Calculated properties

* LiBSTe (Pmm2), neutral Li vacancy, 32-atom cell: PBEsol electronic density of states near the Fermi level (within about 0.4 eV) 0.168 states/eV per atom
* TaMoSSe3 (P3m1): PBE+rVV10L electronic density of states near the Fermi level (within about 0.4 eV) 0.359 states/eV per atom
* Y2PCl3 (P4/mmm): PBEsol (remark: doubtful) electronic density of states near the Fermi level (within about 0.4 eV) 0.222 states/eV per atom
* C5 Mo1 Ta3 W1 (No. 44): revPBE electronic density of states near the Fermi level (within about 0.4 eV) 0.432 states/eV per atom
* S1 Se3 Sn1 Ti1 (No. 6), Sc at the Ti position, 12.5% Sc-doped: LDA (remark: doubtful) electronic density of states near the Fermi level (within about 0.4 eV) 0.334 states/eV per atom
* rock-salt SnAs, Sb at the As position, 6.25% Sb-doped: PBE electronic density of states near the Fermi level (within about 0.4 eV) 0.392 states/eV per atom
* Mo3 P5 Ta1 W1 (No. 156), neutral Mo-on-P antisite defect (site 4 of 5), 30-atom supercell: LDA electronic density of states near the Fermi level (within about 0.4 eV) 0.412 states/eV per atom
* Al1 Ga1 P1 Sb1 (No. 160), neutral Ga vacancy, -2.25% biaxial epitaxial strain on (0001) (ordered-phase indexing), 28-atom simulation cell: r2SCAN electronic density of states near the Fermi level (within about 0.4 eV) 0.236 states/eV per atom
* Mo5Ge3 (I4/mcm), As substituting for Ge (next to 2 Ge and 8 Mo), 16.7% As: RPBE electronic density of states near the Fermi level (within about 0.4 eV) 0.732 states/eV per atom
* ordered Ta$_{0.75}$Nb$_{0.25}$ (No. 225), neutral Ta-on-Nb antisite defect, 32-atom supercell: PBE electronic density of states near the Fermi level (within about 0.4 eV) 1.282 states/eV per atom
* C1 Ge3 Si4 (No. 215): LDA electronic density of states near the Fermi level (within about 0.4 eV) 0.099 states/eV per atom, enthalpy of mixing ΔH$_{mix}$ from the F$\bar{4}$3m end members SiGe and SiC 260.0 meV per atom
* Al7 Mo1 (No. 200), neutral C interstitial defect, 32-atom supercell: PBE electronic density of states near the Fermi level (within about 0.4 eV) 0.256 states/eV per atom
* Co1 Ni3 Si8 (No. 65), As at the Si position (next to 2 Co, 2 Ni and 6 Si), 12.5% As-doped: PBE electronic density of states near the Fermi level (within about 0.4 eV) 0.289 states/eV per atom
* Hf1 S3 Te1 Zr1 (No. 156), neutral S vacancy (site 1 of 3), 24-atom supercell: r2SCAN+rVV10 electronic density of states near the Fermi level (within about 0.4 eV) 0.360 states/eV per atom
* Hf3 N4 Nb1 (No. 221), neutral Hf-on-Nb antisite defect, 32-atom supercell: LAK (remark: doubtful) electronic density of states near the Fermi level (within about 0.4 eV) 0.344 states/eV per atom
* Al8 Ti3 W1 (No. 38), neutral Al-on-Ti antisite defect (site 3 of 3), 36-atom supercell: r2SCAN+D3(BJ) electronic density of states near the Fermi level (within about 0.4 eV) 0.462 states/eV per atom
* Al2 Cu1 Pt1 (No. 123), Ir at the Pt position, 25% Ir-doped: PBEsol electronic density of states near the Fermi level (within about 0.4 eV) 0.281 states/eV per atom
* HfPtSe4 (P-3m1): rev-vdW-DF2 (remark: doubtful: the average over energy may be far from the value at the Fermi level itself, and can even change the other way) electronic density of states near the Fermi level (within about 0.4 eV) 0.134 states/eV per atom
* D03 Cu$_3$Al (No. 225): r2SCAN (remark: doubtful: the k-mesh, or the interpolation on it, may be too coarse) electronic density of states near the Fermi level (within about 0.4 eV) 0.263 states/eV per atom
* Ta2Sn2S6TeSe (P3m1): rVV10 electronic density of states near the Fermi level (within about 0.4 eV) 0.371 states/eV per atom
* YRe2SiC (Cmcm): revPBE electronic density of states near the Fermi level (within about 0.4 eV) 0.508 states/eV per atom
* WSiC2 (P3m1), Sc substituting for W (site 1 of 3), 16.7% Sc: PBE electronic density of states near the Fermi level (within about 0.4 eV) 0.382 states/eV per atom
* Al2 I1 La2 (No. 194), neutral interstitial I, 40-atom supercell: PBE electronic density of states near the Fermi level (within about 0.4 eV) 0.530 states/eV per atom
* C1 Mo1 N1 Ta1 (No. 156), O at the N position (next to 6 Mo), 25% O-doped: PBEsol electronic density of states near the Fermi level (within about 0.4 eV) 0.386 states/eV per atom
* L12 Pd$_3$Fe, Co at the Fe position, on 1 of 8 sublattice sites: PBE electronic density of states near the Fermi level (within about 0.4 eV) 1.079 states/eV per atom, DOS spin polarization near E$_F$ -49.22 %, M$_{tot}$ per cell 33.11 Bohr magnetons, maximum atom-resolved spin moment 3.295 Bohr magnetons
* C1 Si12 Sn3 (No. 156): PBEsol electronic density of states near the Fermi level (within about 0.4 eV) 0.155 states/eV per atom, enthalpy of mixing ΔH$_{mix}$ from the P3m1 end members SnSi$_3$ and CSi$_3$ 11.48 meV per atom
* Al1 Na1 Si1 (No. 129): PBE electronic density of states near the Fermi level (within about 0.4 eV) 0.147 states/eV per atom
* Nb1 S6 W2, neutral S vacancy (next to 2 Nb and 1 W) in a sheet, 27-atom supercell: r2SCAN electronic density of states near the Fermi level (within about 0.4 eV) 0.390 states/eV per atom
* C1 Ta1 (No. 186), neutral Ta vacancy (site 2 of 2), 32-atom supercell: r2SCAN+rVV10 electronic density of states near the Fermi level (within about 0.4 eV) 0.344 states/eV per atom
* ordered Zr$_{0.5}$Ti$_{0.5}$Si (No. 31), Al at the Si position (next to 2 Si, 3 Ti and 4 Zr), on 1 of 16 sublattice sites: r2SCAN electronic density of states near the Fermi level (within about 0.4 eV) 0.366 states/eV per atom
* ZrAlB4 (Pmmm), O substituting for B (site 1 of 2), 1 in 16: PBE electronic density of states near the Fermi level (within about 0.4 eV) 0.200 states/eV per atom
* Fe5Rh4Co (P4/m), Pt substituting for Fe (8-fold site), 20% Pt: PBE (remark: doubtful: the average over energy may be far from the value at the Fermi level itself, and can even change the other way) electronic density of states near the Fermi level (within about 0.4 eV) 1.008 states/eV per atom, DOS spin polarization near E$_F$ -23.32 %